Calculated properties

According to HSE06, BaZn$_2$AgSi (I4mm, #107) has a formation energy from the elements of -0.24 eV/atom.
According to LC-ωPBE, Li$_2$CaI$_4$ (C2/m, #12) has a K$_0$ of 13 GPa.